{"formula": "Co4 Ni2 Pd5 Pt1", "sg": "P1, #1", "case": "P1 ordered phase, 35% dissimilar pairs", "xc": "EAM (force field)", "energy relative to the P1 order with 40% unlike pairs [meV/atom]": -2.317}